Simulation summary

ordered W0.75Mo0.25S2 (Pmm2, #25), -1.2% (010) biaxial strain | PBE+D3(BJ) | largest Mo–ligand distance in the first coordination shell: 2.398 Å | ε_zz (z normal to the (010) plane): 0.423 %
Cu2Pb (I4/mmm, #139) | PET-OMat-S (machine-learned potential) | atomic volume: 17.8 Å^3/atom